First-principles data

1. ordered NaBiSe1.5S0.5 (Imm2): LDA volume 24.4 Å³/atom